DFT results

## Nb-Pt-Al compound Nb$_{3}$Pt$_{4}$Al$_{2}$ (C2/m)
r2SCAN meta-GGA results
D(E$_{F}$): 0.34 per eV per atom

## T′-phase La$_{2}$CuO$_{4}$
r2SCAN meta-GGA results
maximum sphere-projected spin moment: 0.48 μB
measured: La2CuO4 (Cmce): ordered moment = 0.5 μB (for Cu, approximate value)

## BaZn4Ge3 (P4/mmm)
r2SCAN meta-GGA results
Ba 5p orbital occupancy per atom: 6.0
normalized first moment of the occupied Ba 5p projected density of states about E$_{F}$: -13.65 eV
Zn 3d orbital occupancy per atom: 10
normalized first moment of the occupied Zn 3d projected density of states about E$_{F}$: -7.65 eV
Ge 4s orbital occupancy per atom: 1.7
normalized first moment of the occupied Ge 4s projected density of states about E$_{F}$: -8.78 eV

## C$_{9}$H$_{13}$NO$_{3}$S$_{2}$ (Pmn2$_{1}$)
r²SCAN+rVV10 results
c-axis electron effective mass: 1.4 m₀
effective electron mass in the a direction: 3.5 m₀
electron effective mass along the b axis: 7.5 m₀